First-principles data

| Formula | System | Method | Remark | Partial charge of the attacked silicon from Bader analysis [e] | Leaving C Bader charge [e] | net Bader charge on the reacting molecule's S [e] | q_Bader(transferred H) [e] |
|---|---|---|---|---|---|---|---|
| hydrogenated amorphous silicon carbide (SiC:H) with 42% H (modelled as Si40C44H60) | reaction Si-C + H2S → Si-SH + H-C of one molecule with one Si-C bond, at one 1.86 Å bond picked as typical, with the attacked Si bonded to 1 H and 3 C, and the leaving C to 4 Si at angles of 95°, 104° and 109° to the bond, at the transition state | r2SCAN+rVV10 | the glass is a bond-switching model | 2.66 | -2.40 | -0.35 | 0.19 |